Computed values

| formula | case | functional | remark | result |
|---|---|---|---|---|
| Si(111) covered by 1 ML H (one per top Si atom) | etch step (*Si)2Si(OH)2 + H2O(g) + NH3(g) → (*Si)Si(OH)3 + *SiH + NH3(g) (H2O breaking the Si-Si back bond, with NH3 as the proton's relay; once the site has reacted with 1 H2O), 1.15 nm² supercell | HSE06-D3(BJ)//r2SCAN+rVV10 with a CCSD(T) cluster correction | not checked against measurements | joint adsorption energy of both molecules prior to reaction, with negative values for bound states -0.89 eV; overall reaction energy, separated reactants to separated products -0.79 eV; energy change from the separated reactants to the products as adsorbed, desorption not included -1.31 eV; E_des(product) 0.52 eV |
| α-quartz SiO2(0001) with 9.7 × 10¹⁴ F atoms/cm² | etch step (*O)SiF3 + HF(g) + HF(g) → *OH + HF(g) + SiF4(g) (HF breaking the last Si-O back bond, with a second HF as the proton's relay; once the site has reacted with 1 HF), cell area 1.44 nm² | RPBE//r2SCAN+rVV10 | not checked against measurements; a lower adsorbed state, with the proton already passed, may exist | simultaneous adsorption energy of both reactant molecules (below zero when bound) -0.15 eV |